Compound & Space group & Theory & Calculated band gap [eV] \\
\hline
SnOsS & P21/c & HSE06 & 0.67 \\
Fe5CoP3 & Ama2 & r2SCAN & 0.00 \\
C1 Cl3 I6 & #8 & HSE06 & 1.79 \\
Lu1 Rb1 Sn1 & #129 & HSE06 & 1.15 \\
lithium niobate-type zinc metagermanate & - & HSE06 & 3.72 \\
bromine chloride (BrCl) & #3 & HSE06 & 1.18 \\
Ag1 La2 Ni1 O5 & #127 & r2SCAN & 0.12 \\
Co2 Ta1 V1 & #225 & r2SCAN & 0.00 \\